Calculated properties

According to ωB97M-V/SMD//B3LYP-D4, the aqueous cleavage of the Si-P bond of SiH2(OH)-PH2 (a cluster model of phosphorus-doped silicon) by water (helped by H3PO4) (3 further explicit waters, etchant at 1 mol/L, associative path) (remark: this method missed its lab check) has an E_elec(RC) rel. to isolated reactants of -37.0 kJ mol⁻¹, an electronic energy of the first transition state relative to the separated reactants (2 H transfers) of 31.0 kJ/mol, an electronic energy of the first intermediate relative to the separated reactants (with the bond whole) of -2.8 kJ/mol, a TS2 electronic energy referenced to the free reactants (Si-O bond-forming step) of 23.0 kJ mol⁻¹, an electronic energy change on forming the second intermediate (an adduct) from the isolated reactants of -15.5 kJ mol⁻¹ and a relative electronic energy of TS3 (Si-P bond breaking with 4 H transfers) vs. separated reactants of -14.8 kJ mol⁻¹.

According to ωB97M-V/SMD//B3LYP-D4, the aqueous cleavage of the Si-H bond of SiH(CH3)2-H (a cluster model of hydrogen-rich SiC or SiCO) by water (3 further explicit waters, in pure water, direct path with no adduct) (remark: this method missed its lab check) has an E_elec(RC) rel. to isolated reactants of -15.4 kJ mol⁻¹, a TS ΔE_el vs. isolated reactants (Si-O forming, Si-H breaking, 4 H transfers) of 113.8 kJ mol⁻¹ and an electronic energy of the exit-channel complex relative to the separated-reactant asymptote of -72.1 kJ mol⁻¹.

According to ωB97M-V/SMD//B3LYP-D4, the aqueous hydrolysis by water of the Zr-O bond in the zirconium silicate cluster model ZrF3-OSi(OH)3 (3 further explicit waters, in pure water, hydrolysis) (remark: this method missed its lab check; includes the metal's uptake of water; the metal may hold too few waters; forms with a further bridge, which can be much lower, were left out) has an E_elec(RC) rel. to isolated reactants of -139.2 kJ mol⁻¹, an electronic barrier to Zr–O bond scission measured from the separated reactants of -88.5 kJ mol⁻¹ and an electronic energy of the exit-channel complex relative to the separated-reactant asymptote of -109.1 kJ mol⁻¹.

At the ωB97M-V/SMD//B3LYP-D4 level, the aqueous Si(GeH3)(OH)2-GeH3 + HF reaction (Si–Ge cleavage, SiGe cluster model) (1 further explicit water, etchant at 1 mol/L, associative path) (remark: this method missed its lab check) shows an E_elec(RC) rel. to isolated reactants of -28.1 kJ mol⁻¹, an electronic energy of TS1 (Si–F bond formation and 2 H transfers) relative to the separated reactants of 24.3 kJ mol⁻¹, a relative electronic energy of the adduct intermediate (separated reactants set to zero) of 4.2 kJ mol⁻¹, an electronic energy of the second transition state (Si–Ge bond breaking with hydrogen transfer) with respect to the isolated reactants of 30.2 kJ mol⁻¹ and an electronic energy of the exit-channel complex relative to the separated-reactant asymptote of -141.5 kJ mol⁻¹.

At the ωB97M-V/SMD//B3LYP-D4 level, Si–N bond cleavage by aqueous H2F3⁻ in the silicon nitride cluster model Si(NHSiH3)2(NH2)-NHSiH3 (3 further explicit waters, etchant at 1 mol/L, associative path) (remark: this method missed its lab check) shows an E_elec(RC) rel. to isolated reactants of -68.3 kJ mol⁻¹, an electronic energy of TS1 (Si–F bond formation) relative to the isolated reactants of -56.4 kJ mol⁻¹, an electronic energy ΔE of the first intermediate (an adduct) with the separated reactants as zero of -133.9 kJ mol⁻¹, a ΔE(TS2, 2 H transfers) relative to separated reactants of -95.0 kJ mol⁻¹, an electronic energy change on forming the second intermediate (an adduct) from the isolated reactants of -125.3 kJ mol⁻¹ and a relative electronic energy of intermediate 3 (adduct, separated reactants as zero) of -119.7 kJ mol⁻¹.

At the ωB97M-V/SMD//B3LYP-D4 level, the aqueous cleavage of the Ge-O bond of Ge(OH)3-OGe(OH)3 (a cluster model of GeO2) by F⁻ (4 further explicit waters, etchant at 1 mol/L, associative path) (remark: this method missed its lab check) shows an E_elec(RC) rel. to isolated reactants of -92.9 kJ mol⁻¹, an electronic energy of TS1 (Ge–F bond formation) relative to the isolated reactants of -77.4 kJ mol⁻¹, an electronic energy ΔE of the first intermediate (an adduct) with the separated reactants as zero of -99.0 kJ mol⁻¹, an electronic energy of the second transition state (hydrogen transfer) with respect to the isolated reactants of -30.9 kJ mol⁻¹, an electronic energy change on forming the second intermediate (an adduct) from the isolated reactants of -47.9 kJ mol⁻¹ and an electronic energy of TS3 (Ge–O bond cleavage and H transfer) relative to separated reactants of -30.8 kJ mol⁻¹.

According to ωB97M-V/SMD//B3LYP-D4, the aqueous cleavage of the Si-C bond of SiF3-CH2NH2 (a cluster model of a low-k film, as made or after a plasma) by acid hydrolysis with H3O⁺ (3 further explicit waters, etchant at 1 mol/L, associative path) (remark: this method missed its lab check) has an E_elec(RC) rel. to isolated reactants of -86.1 kJ mol⁻¹, an electronic energy of the first transition state relative to the separated reactants (2 Si-O bonds form) of -76.5 kJ/mol, a relative electronic energy of the adduct intermediate (separated reactants set to zero) of -119.8 kJ mol⁻¹, an electronic energy of the second transition state (Si–C bond breaking with hydrogen transfer) with respect to the isolated reactants of 11.7 kJ mol⁻¹ and an electronic energy of the exit-channel complex relative to the separated-reactant asymptote of -213.3 kJ mol⁻¹.

At the ωB97M-V/SMD//B3LYP-D4 level, the aqueous In(OH)2(H2O)-OIn(OH)2(H2O) + Cl⁻ reaction (In–O cleavage, In2O3 cluster model) (3 further explicit waters, etchant at 1 mol/L, a path on which the metal first binds the new group) (remark: this method missed its lab check; includes the metal's uptake of water; the metal may hold too few waters; forms with a further bridge, which can be much lower, were left out) shows an E_elec(RC) rel. to isolated reactants of -112.3 kJ mol⁻¹, an electronic energy of TS1 (In–Cl bond formation) relative to the isolated reactants of -104.4 kJ mol⁻¹ and a ΔE(TS2, In–O cleavage) relative to separated reactants of -92.4 kJ mol⁻¹.

At the ωB97M-V/SMD//B3LYP-D4 level, Si–N bond cleavage by aqueous HF2⁻ in the silicon nitride cluster model SiF3-N(SiH3)2 (no further explicit waters, etchant at 1 mol/L, associative path) (remark: this method missed its lab check; with so few waters the separated reactants lie too high, so the etchant seems too reactive) shows an E_elec(RC) rel. to isolated reactants of -7.5 kJ mol⁻¹, an electronic energy ΔE of the first intermediate (an adduct) with the separated reactants as zero of -88.0 kJ mol⁻¹, a SCF energy of TS2 relative to the separated reactants, Si-F bond making with H transfer of -34.2 kJ mol⁻¹, an electronic energy change on forming the second intermediate (an adduct) from the isolated reactants of -149.2 kJ mol⁻¹, an electronic energy of the third transition state (Si–N bond breaking) with respect to the separated reactants of -123.7 kJ mol⁻¹ and an electronic energy of the exit-channel complex relative to the separated-reactant asymptote of -131.5 kJ mol⁻¹.

According to ωB97M-V/SMD//B3LYP-D4, the aqueous cleavage of the Hf-N bond of Hf(NH2)3-NHHf(NH2)3 (a cluster model of a nitrogen-rich nitride of Hf) by OH⁻ (3 further explicit waters, etchant at 1 mol/L, hydrolysis) (remark: this method missed its lab check; includes the metal's uptake of water; the metal may hold too few waters; forms with a further bridge, which can be much lower, were left out) has an E_elec(RC) rel. to isolated reactants of -463.0 kJ mol⁻¹ and an electronic barrier to Hf–N bond scission measured from the separated reactants of -413.7 kJ mol⁻¹.

According to ωB97M-V/SMD//B3LYP-D4, the attack of NH2O⁻ on Si(OH)2F-CH2SiH3 (a cluster representing SiC or SiCO) with Si–C cleavage in water (3 further explicit waters, etchant at 1 mol/L, associative path) (remark: this method missed its lab check) has an E_elec(RC) rel. to isolated reactants of -98.2 kJ mol⁻¹, an electronic energy of TS1 (Si–O bond formation and 2 H transfers) relative to the separated reactants of -37.6 kJ mol⁻¹, an electronic energy ΔE of the first intermediate (an adduct) with the separated reactants as zero of -91.3 kJ mol⁻¹, a TS2 electronic energy referenced to the free reactants (Si-O bond-forming step) of -31.3 kJ mol⁻¹, an electronic energy change on forming the second intermediate (an adduct) from the isolated reactants of -42.3 kJ mol⁻¹ and an electronic energy of TS3 (Si–C bond cleavage and H transfer) relative to separated reactants of 34.7 kJ mol⁻¹.

According to ωB97M-V/SMD//B3LYP-D4, the aqueous cleavage of the Sn-O bond of Sn(CH3)(OH)2-OSn(OH)2CH3 (a cluster model of a tin-oxo resist) by H3PO4 (3 further explicit waters, etchant at 1 mol/L, a path on which the metal first binds the new group) (remark: this method missed its lab check; includes the metal's uptake of water; the metal may hold too few waters; forms with a further bridge, which can be much lower, were left out) has an E_elec(RC) rel. to isolated reactants of -122.4 kJ mol⁻¹, an INT electronic energy vs. separated reactants (non-water ligand added to metal, target bond unbroken) of -137.1 kJ mol⁻¹ and an electronic energy of the exit-channel complex relative to the separated-reactant asymptote of -123.4 kJ mol⁻¹.

At the ωB97M-V/SMD//B3LYP-D4 level, the aqueous cleavage of the Si-H bond of Si(OH)-H on an edge of a ten-atom cage cut from silicon and capped with H, as on a (100) face (a cluster model of silicon) by OH⁻ with N(CH3)4⁺ (3 further explicit waters, etchant at 1 mol/L, its parts already together, associative path) (remark: this method missed its lab check) shows an E_elec(RC) rel. to isolated reactants of -101.8 kJ mol⁻¹, an electronic energy of TS1 (Si–O bond formation) relative to the isolated reactants of -45.8 kJ mol⁻¹, a relative electronic energy of the adduct intermediate (separated reactants set to zero) of -84.8 kJ mol⁻¹, an electronic energy change from the separated reactants to the second transition state, in which the Si–H bond is cleaved and H is transferred of -35.2 kJ mol⁻¹ and an electronic energy of the exit-channel complex relative to the separated-reactant asymptote of -142.7 kJ mol⁻¹.

At the ωB97M-V/SMD//B3LYP-D4 level, acid-assisted Si–F hydrolysis of Si(OH)3-F in water (acid: H3O⁺) (4 further explicit waters, etchant at 1 mol/L, associative path) (remark: this method missed its lab check; probably too high, as the hydronium must stay beside the bond) shows an E_elec(RC) rel. to isolated reactants of -48.5 kJ mol⁻¹, an electronic energy of TS1 (Si–O bond formation) relative to the isolated reactants of -13.6 kJ mol⁻¹, a relative electronic energy of the adduct intermediate (separated reactants set to zero) of -32.3 kJ mol⁻¹, an electronic energy at the second saddle point (breaking Si···F bond, 3 transfers of H) with the separated reactants taken as zero of 23.7 kJ mol⁻¹ and an electronic energy of the exit-channel complex relative to the separated-reactant asymptote of -9.8 kJ mol⁻¹.

At the ωB97M-V/SMD//B3LYP-D4 level, the aqueous Ti(OH)3-OTi(OH)3 + H2SO4 reaction (Ti–O cleavage, TiO2 cluster model) (3 further explicit waters, etchant at 1 mol/L, its parts already together, a path on which the metal first binds the new group) (remark: this method missed its lab check; includes the metal's uptake of water; the metal may hold too few waters; forms with a further bridge, which can be much lower, were left out) shows an E_elec(RC) rel. to isolated reactants of -143.1 kJ mol⁻¹, an electronic energy of the 1st intermediate (target bond intact, non-water ligand added to the metal) minus the sum of the electronic energies of the isolated reactants of -155.5 kJ mol⁻¹, an electronic energy of the second transition state (hydrogen transfer) with respect to the isolated reactants of -103.4 kJ mol⁻¹, an electronic energy change from separated reactants to the second intermediate, in which the metal has gained a ligand other than water and the bond is still intact of -138.6 kJ mol⁻¹, an electronic energy of the third transition state (Ti–O bond breaking) with respect to the separated reactants of -127.6 kJ mol⁻¹ and an electronic energy of the exit-channel complex relative to the separated-reactant asymptote of -125.7 kJ mol⁻¹.

At the ωB97M-V/SMD//B3LYP-D4 level, the aqueous cleavage of the Si-O bond of Si(OH)3-OSi(CH3)3 (a cluster model of a silylated oxide or low-k film) by HF2⁻ (3 further explicit waters, etchant at 1 mol/L, associative path) (remark: this method missed its lab check) shows an E_elec(RC) rel. to isolated reactants of -62.2 kJ mol⁻¹, an electronic energy of TS1 (Si–F bond formation and H transfer) relative to the separated reactants of 19.4 kJ mol⁻¹, a relative electronic energy of the adduct intermediate (separated reactants set to zero) of -38.7 kJ mol⁻¹, a ΔE(TS2, Si–O cleavage) relative to separated reactants of -37.7 kJ mol⁻¹ and an electronic energy of the exit-channel complex relative to the separated-reactant asymptote of -63.4 kJ mol⁻¹.

According to ωB97M-V/SMD//B3LYP-D4, the aqueous cleavage of the Ge-Ge bond of Ge(GeH3)(OH)F-GeH3 (a cluster model of germanium) by F⁻ (3 further explicit waters, etchant at 1 mol/L, associative path) (remark: this method missed its lab check) has an E_elec(RC) rel. to isolated reactants of -46.2 kJ mol⁻¹, an electronic energy of TS1 (Ge–F bond formation) relative to the isolated reactants of -38.8 kJ mol⁻¹, an electronic energy ΔE of the first intermediate (an adduct) with the separated reactants as zero of -57.1 kJ mol⁻¹, an electronic energy of the second transition state relative to the separated reactants (Ge-O forms and Ge-Ge breaks) of 56.9 kJ/mol, an electronic energy of the post-cleavage intermediate Int2 (new ligand on the central atom) relative to the separated-reactant asymptote of 41.6 kJ mol⁻¹ and a relative electronic energy of TS3 (H transfer, separated reactants set to zero) of 57.4 kJ mol⁻¹.

According to ωB97M-V/SMD//B3LYP-D4, the aqueous Sc(OH)2(H2O)-OSc(OH)2(H2O) + F⁻ reaction (Sc–O cleavage, Sc2O3 cluster model) (3 further explicit waters, etchant at 1 mol/L, a path on which the metal first binds the new group) (remark: this method missed its lab check; includes the metal's uptake of water; the metal may hold too few waters; forms with a further bridge, which can be much lower, were left out) has an E_elec(RC) rel. to isolated reactants of -159.2 kJ mol⁻¹, an electronic energy of TS1 (Sc–F bond formation) relative to the isolated reactants of -135.4 kJ mol⁻¹ and an electronic energy of the second transition state (Sc–O bond breaking with hydrogen transfer) with respect to the isolated reactants of -130.4 kJ mol⁻¹.